{"compound": "SrMg2O3", "space_group": "Immm", "method": "r2SCAN+D3(BJ)-ATM", "volume per atom [A^3/atom]": 12}
{"compound": "Sc4ZnC2Bi", "space_group": "P-6m2", "method": "DFT (r2SCAN)", "a-axis length [Å]": 3.378, "lattice constant c [Å]": 14.63}